Relaxed structures from a DFT study of the reaction La* + TiF4(g) → [1 Ti in La's place, with 1 F adsorbed]* + LaF3(g) at a top La atom (originally bonded to 6 O) on bare hexagonal La2O3(0001)

They can include metastable forms and reference structures, such as a clean host or a free molecule. Learned potentials proposed many of the starting structures, and made any amorphous part.

A slab (FLa35O54Ti), relaxed in r2SCAN+rVV10 with the first 45 atoms held:
91
Lattice="11.7859 0 0 -5.893 10.2069 0 0 0 30" pbc="T T F"
O 1.963 1.134 6
O 5.891 1.134 6
O 9.82 1.134 6
O -0.001 4.536 6
O 3.927 4.536 6
O 7.856 4.536 6
O -1.966 7.938 6
O 1.963 7.938 6
O 5.891 7.938 6
La -0.001 2.267 6.603
La 3.928 2.267 6.603
La 7.856 2.267 6.603
La -1.965 5.67 6.603
La 1.963 5.67 6.603
La 5.892 5.67 6.603
La -3.93 9.072 6.603
La -0.001 9.072 6.603
La 3.928 9.072 6.603
O 3.926 0 8.106
O 7.855 0 8.106
O 11.784 0 8.106
O 1.962 3.402 8.106
O 5.891 3.402 8.106
O 9.819 3.402 8.106
O -0.002 6.805 8.106
O 3.926 6.805 8.106
O 7.855 6.805 8.106
La 1.96 1.131 9.585
La 5.888 1.131 9.585
La 9.817 1.131 9.585
La -0.005 4.533 9.585
La 3.924 4.533 9.585
La 7.853 4.533 9.585
La -1.969 7.936 9.585
La 1.96 7.936 9.585
La 5.888 7.936 9.585
O -0.004 2.265 10.241
O 3.924 2.265 10.241
O 7.853 2.265 10.241
O -1.968 5.668 10.241
O 1.96 5.668 10.241
O 5.889 5.668 10.241
O -3.933 9.07 10.241
O -0.004 9.07 10.241
O 3.924 9.07 10.241
O 5.879 1.097 12.04
O 9.895 1.163 12.013
O 0.017 4.439 12.009
O 7.763 4.554 11.993
O -1.934 7.986 12.039
O 1.905 7.978 11.976
O 3.984 4.584 12.076
O 5.867 7.876 12.062
O 1.935 1.128 12.18
La -1.984 5.636 12.641
La 3.945 2.277 12.707
La 7.886 2.267 12.673
La 1.921 5.689 12.672
La 5.939 5.664 12.716
La -3.944 9.011 12.715
La 0.008 9.075 12.718
La 3.878 9.106 12.704
La -0.021 2.276 12.776
O -0.183 6.408 14.098
O -3.671 6.792 14.128
O 8.119 0.367 14.156
O 9.561 3.578 14.162
O 2.23 3.698 14.243
O 3.987 0.011 14.279
O 5.881 3.151 14.272
O 3.287 7.142 14.284
O 5.781 9.831 14.265
O 0.009 2.344 15.508
La 5.99 1.149 15.63
La -1.867 7.813 15.559
O 0.575 8.693 15.636
La 3.864 4.448 15.737
La 7.921 4.52 15.663
La 0.004 4.671 15.655
Ti 2.207 7.726 15.717
La 1.972 0.99 15.788
La 9.768 1.04 15.801
O 5.804 5.754 15.792
La 5.852 8.133 15.913
O -3.754 8.936 16.262
O 3.917 2.206 16.405
O -1.954 5.654 16.435
O 1.996 6.016 16.428
O 7.864 2.27 16.45
O 3.5 8.77 16.453
F 11.689 0.121 17.122

A slab (FLa35O54Ti), relaxed in r2SCAN+rVV10 with the first 45 atoms held:
91
Lattice="11.7859 0 0 -5.893 10.2069 0 0 0 30" pbc="T T F"
O 1.963 1.134 6
O 5.891 1.134 6
O 9.82 1.134 6
O -0.001 4.536 6
O 3.927 4.536 6
O 7.856 4.536 6
O -1.966 7.938 6
O 1.963 7.938 6
O 5.891 7.938 6
La -0.001 2.267 6.603
La 3.928 2.267 6.603
La 7.856 2.267 6.603
La -1.965 5.67 6.603
La 1.963 5.67 6.603
La 5.892 5.67 6.603
La -3.93 9.072 6.603
La -0.001 9.072 6.603
La 3.928 9.072 6.603
O 3.926 0 8.106
O 7.855 0 8.106
O 11.784 0 8.106
O 1.962 3.402 8.106
O 5.891 3.402 8.106
O 9.819 3.402 8.106
O -0.002 6.805 8.106
O 3.926 6.805 8.106
O 7.855 6.805 8.106
La 1.96 1.131 9.585
La 5.888 1.131 9.585
La 9.817 1.131 9.585
La -0.005 4.533 9.585
La 3.924 4.533 9.585
La 7.853 4.533 9.585
La -1.969 7.936 9.585
La 1.96 7.936 9.585
La 5.888 7.936 9.585
O -0.004 2.265 10.241
O 3.924 2.265 10.241
O 7.853 2.265 10.241
O -1.968 5.668 10.241
O 1.96 5.668 10.241
O 5.889 5.668 10.241
O -3.933 9.07 10.241
O -0.004 9.07 10.241
O 3.924 9.07 10.241
O 5.881 1.09 12.032
O 9.878 1.178 11.961
O -0.016 4.457 11.961
O 7.805 4.56 12.004
O -1.937 7.962 12.032
O 1.921 7.959 12.004
O 1.963 1.13 12.123
O 3.933 4.567 12.116
O 5.862 7.913 12.115
La -0.008 2.267 12.696
La 3.976 2.259 12.703
La 7.854 2.273 12.674
La 5.937 5.641 12.694
La -1.976 5.662 12.675
La 1.867 5.676 12.681
La -3.901 9.029 12.703
La 3.87 9.146 12.682
La 0.014 9.06 12.754
O 8.148 0.41 14.103
O 5.915 3.293 14.148
O -0.215 6.34 14.103
O -3.84 6.828 14.141
O -1.895 10.16 14.197
O 9.752 3.438 14.293
O 1.974 3.573 14.257
O 3.479 7.056 14.275
O 5.748 10.107 14.258
O 0.779 8.617 15.368
La 3.859 4.508 15.615
La 5.883 8.003 15.613
La 2.016 1.099 15.722
La 5.943 1.062 15.719
La 9.741 1.133 15.717
La 7.883 4.517 15.687
La -0.046 4.6 15.718
Ti 2.346 7.713 15.664
La -1.872 7.931 15.722
O 5.824 5.704 15.94
O 0.039 2.242 16.208
O 3.943 2.323 16.209
O -3.969 9.023 16.207
O 7.808 2.282 16.426
O -2.006 5.702 16.424
O 2.045 6.02 16.367
O 3.663 8.82 16.364
F -1.177 9.751 17.09

A slab (FLa35O54Ti), relaxed in r2SCAN+rVV10 with the first 45 atoms held:
91
Lattice="11.7859 0 0 -5.893 10.2069 0 0 0 30" pbc="T T F"
O 1.963 1.134 6
O 5.891 1.134 6
O 9.82 1.134 6
O -0.001 4.536 6
O 3.927 4.536 6
O 7.856 4.536 6
O -1.966 7.938 6
O 1.963 7.938 6
O 5.891 7.938 6
La -0.001 2.267 6.603
La 3.928 2.267 6.603
La 7.856 2.267 6.603
La -1.965 5.67 6.603
La 1.963 5.67 6.603
La 5.892 5.67 6.603
La -3.93 9.072 6.603
La -0.001 9.072 6.603
La 3.928 9.072 6.603
O 3.926 0 8.106
O 7.855 0 8.106
O 11.784 0 8.106
O 1.962 3.402 8.106
O 5.891 3.402 8.106
O 9.819 3.402 8.106
O -0.002 6.805 8.106
O 3.926 6.805 8.106
O 7.855 6.805 8.106
La 1.96 1.131 9.585
La 5.888 1.131 9.585
La 9.817 1.131 9.585
La -0.005 4.533 9.585
La 3.924 4.533 9.585
La 7.853 4.533 9.585
La -1.969 7.936 9.585
La 1.96 7.936 9.585
La 5.888 7.936 9.585
O -0.004 2.265 10.241
O 3.924 2.265 10.241
O 7.853 2.265 10.241
O -1.968 5.668 10.241
O 1.96 5.668 10.241
O 5.889 5.668 10.241
O -3.933 9.07 10.241
O -0.004 9.07 10.241
O 3.924 9.07 10.241
O 1.895 7.952 11.949
O 5.867 1.096 12.011
O 9.875 1.162 11.977
O 0.013 4.466 11.989
O 7.813 4.553 12.046
O -1.918 7.955 11.987
O 3.939 4.565 12.145
O 1.963 1.136 12.163
O 5.861 7.916 12.173
La -0.028 2.279 12.692
La 3.973 2.265 12.717
La 7.865 2.259 12.676
La -1.962 5.648 12.678
La 5.932 5.649 12.733
La 1.891 5.695 12.73
La -3.866 9.019 12.691
La 0.009 9.071 12.728
La 3.824 9.123 12.684
O 8.033 0.338 14.087
O -0.225 6.402 14.156
O -3.589 6.95 14.162
O -1.882 10.095 14.21
O 5.947 3.083 14.253
O 9.798 3.364 14.263
O 3.17 7.275 14.27
O 5.742 10.097 14.319
O 2.023 3.559 14.359
O 5.71 5.861 15.179
La -1.931 7.8 15.632
La 5.848 8.106 15.638
La 1.98 1.107 15.652
La 6.018 1.094 15.67
La 9.777 1.136 15.709
La -0.032 4.577 15.749
La 3.959 4.416 15.845
La 7.771 4.454 15.793
Ti 2.248 7.764 15.795
O 0.61 8.702 15.763
O 3.926 2.124 16.267
O 0.024 2.252 16.253
O -3.934 9.041 16.293
O 7.902 2.216 16.406
O -2.044 5.61 16.433
O 2.072 6.031 16.444
O 3.652 8.821 16.444
F 5.883 4.199 17.262
